DFT results

amorphous InGaZnO_x (In/Ga/Zn molar ratio 5/1/3), Zn atom (bonded to 4 O at 1.91 to 2.15 Å), no defects, quench #5 by HSE06 on r2SCAN geometries (remark: such values missed their lab check; a learned potential made the glass) -> ⁶⁷Zn quadrupole coupling constant (C_Q) -34.5 MHz
Ni(CO)4 on Ni/Si-terminated NiSi(111) with 5.2 preadsorbed Cl atoms/nm², simulation cell of 1.16 nm² in the surface plane by RPBE//rev-vdW-DF2 (remark: the same calculation in rev-vdW-DF2 missed its lab check on clean surfaces; an adsorbed state may be short-lived) -> surface binding energy of the adsorbate, E_b (negative if bound) 0.23 eV